{"compound": "polar o-HfO2 with 6.25% of the cations replaced by Sc and 1.56% of the O sites left vacant as compensation", "system": "film orientation (111), biaxial strain 0%, alloy model: one Hf30Sc2O63 SQS, domain state: single, tensor axes: 1 = long axis, 3 = P direction from the fluorite reference", "method": "r2SCAN", "remark": "not checked against measurements", "elastic stiffness constant C44 [GPa]": 90, "elastic stiffness constant C55 [GPa]": 86, "elastic stiffness constant C66 [GPa]": 125}
{"compound": "monoclinic HfO2", "space_group": "P21/c", "system": "Ru on Hf's site, charge +1, spin 3/2, about C1 symmetry, nucleus: O with 1 Ru at 1.92 Å and 2 Hf at 2.21 to 2.23 Å, 1.92 Å from the atom with the most spin", "method": "r2SCAN on HSE06 geometries", "remark": "in a test radical the isotropic part was over 25% off the all-electron value", "isotropic hyperfine parameter a for ¹⁷O [MHz]": -8.97, "anisotropic part b of the ¹⁷O hyperfine interaction (A∥ = a_iso + 2b) [MHz]": -6.38}
{"compound": "reaction 1/2 [Al(N(CH3)2)3]2(g) + RuO4(g) + 11/2 H2(g) → RuAl(s) + 3 HN(CH3)2(g) + 4 H2O(g)", "method": "RPBE//rev-vdW-DF2", "remark": "this method missed its lab check, putting depositions too far uphill", "reaction energy (electronic) [eV]": -6.70, "ΔG at 200 °C with each gas at 1 bar [eV]": -6.61, "ΔG at 300 °C with each gas at 1 bar [eV]": -6.79, "ΔG at 400 °C with each gas at 1 bar [eV]": -6.94}
{"compound": "amorphous multicomponent oxide with In, Ga and Zn cations in a mole ratio of 1:1:2", "system": "O atom (bonded to 1 In, 1 Ga and 1 Zn; 3.79 Å from the defect) at interstitial H (charge -1; as a hydroxyl; nearest metals Zn at 2.5 Å, In at 2.6 Å, Zn at 2.6 Å, Zn at 2.9 Å and Zn at 3.0 Å)", "method": "r2SCAN", "remark": "not checked against measurements; a learned potential made the glass; it may ionize in a larger cell; metals trap two of the electrons, and in HSE06 such forms are almost never as stable as charge +1; includes a lasting rearrangement of the glass; without the cell's charged background, about 0.2 eV higher per unit of positive charge; with the core hole its sign may differ", "ΔE_B(O 1s, initial state) with respect to the pristine-film O average [eV]": -0.19, "O 1s binding energy shift in the initial-state approximation, relative to the same atom without the defect [eV]": -0.03}